Calculated properties

Formula	System	Functional	Remark	Enthalpy at 298 K with respect to the infinitely separated reactants [kJ/mol]
the product complex of the gas-phase ligand exchange Co(CH2CHCH2)(CO)3 + SiH(CH3)3 → CoH(CO)3 + Si(CH2CHCH2)(CH3)3	singlet	r²SCAN-D4//ωB97X-D3(BJ)	not checked against measurements	-27.1
pre-reactive complex for the silylation reaction YCl3 + Si2Cl6 → Y(SiCl3)Cl2 + SiCl4 in the gas phase	spin-zero state	PW6B95-D3(BJ)//ωB97X-D3(BJ)	not checked against measurements	-67.0
reactant complex of the gas-phase ligand exchange Ni(acac)2 + SiH3N(CH3)2 → Ni(N(CH3)2)(acac) + SiH3OC(CH3)(CHC(CH3)(O))	triplet; acac: acetylacetonate	ωB97M-V//ωB97X-D3(BJ)	not checked against measurements; a ground state's spin is unsure	-83.0
reactant complex of the gas-phase oxidative addition Rh(hfac)(CO) + HCl → RhH(hfac)Cl(CO)	singlet; hfac: hexafluoroacetylacetonate	ωB97M-V//ωB97X-D3(BJ)	not checked against measurements	-83.6
prereactive complex in the gas-phase abstraction reaction of F atoms with Ga(CH3)3 forming Ga(CH2)(CH3)2 and HF	doublet state	r²SCAN-D4//ωB97X-D3(BJ)	not checked against measurements	-297.2
reactant complex of the gas-phase abstraction Rh(EtCp)(chd) + OH → Rh(cyclo[C(CHCH3)CHCHCHCH])(chd) + H2O	doublet; chd: 1,3-cyclohexadiene	ωB97M-V//ωB97X-D3(BJ)	not checked against measurements	-150.0